With HSE, we obtain for C12H15ClN2OS (space group P-1) a calculated minimum direct energy gap of 4.39 eV and a calculated E_g^SOC of 4.36 eV.
With r²SCAN+U, we obtain for Co₃(AsO₄)₂ (cobalt orthoarsenate) (space group I4̄) an effective density of states in the valence band at 300 K of 1e+21 cm^-3, a separation of the two highest valence bands in the VBM spin channel of 0.00 eV and an energy separation between the spin-up and spin-down valence-band maxima of 0.00 eV.
Calculations on Sc3Zn (space group P63/mmc) with r²SCAN yield an electron count per formula unit in the interstitial region of 0.50.
Calculations on Tl2Pu2Br7 (space group Cmmm) with r²SCAN+U yield an electric field gradient V_zz at Tl of 1.32 ×10²¹ V/m² and an asymmetry parameter of the electric field gradient at Tl of 0.37.
Calculations on Ba8PdPtAu2 (space group P2/m) with r²SCAN yield a calculated band gap of 0.00 eV.
With r²SCAN, we obtain for MoW₂ (space group P3̄m1) an elastic constant C11 of 497 GPa, an elastic constant C12 of 201 GPa, an elastic constant C13 of 214 GPa, an elastic constant C33 of 486 GPa, an elastic constant C44 of 160 GPa and an elastic constant C14 of 18.6 GPa.
Calculations on Co₃Ca₃N₅ (space group P1̄) with r²SCAN yield a Fermi-level DOS projected onto Ca 3d orbitals (per eV per Ca atom) of 0.041, a Fermi-level DOS projected onto Co 3d orbitals (per eV per Co atom) of 0.45 and a Fermi-level DOS projected onto N 2p orbitals (per eV per N atom) of 0.13.
With HSE, we obtain for CsRbNbI6 (space group C2) a calculated minimum direct energy gap of 1.30 eV.
Calculations on UPtRbS₃ (space group Cmcm) with r²SCAN yield a size of the spin moment per platinum atom with spin-orbit interaction included of 0.12 μB, a size of the spin moment per uranium atom with spin-orbit interaction included of 1.48 μB and a net spin magnetisation including spin-orbit coupling of 1.31 μB per formula unit.
Calculations on Co₂₅Ba₆S₂₇ (space group P1̄) with HSE yield a calculated band gap of 0.95 eV.
Calculations on Mo₆NiSe₈ (space group P1) with r²SCAN yield a volume of 20.9 Å³/atom.
Calculations on Al₃OsSc₃Si₂ (space group P6̄2m) with r²SCAN yield a ρλ figure of merit along the worst transport axis of 52.2 ×10⁻¹⁶ Ω m².
Calculations on NpPb₂RbCl₈ (space group P2/m) with r²SCAN+U yield an avg. Bader charge (Rb) of 0.87 e, an avg. Bader charge (Pb) of 1.37 e, an avg. Bader charge (Np) of 2.13 e and an avg. Bader charge (Cl) of -0.72 e.
With r²SCAN+U+rVV10, we obtain for K2MoBr6 (space group I4/m) an electron effective mass m* of 4.30 m0.
Calculations on C₁₁H₁₁NO₅ (space group P1̄) with r²SCAN+rVV10 yield a ⟨V_Bader⟩(C) of 9.3 Å3, a ⟨V_Bader⟩(H) of 5.5 Å3, a ⟨V_Bader⟩(O) of 15.9 Å3 and a ⟨V_Bader⟩(N) of 6.7 Å3.
With r²SCAN, we obtain for ScLaS₂ (space group R3m) a volume of 21.7 Å³/atom.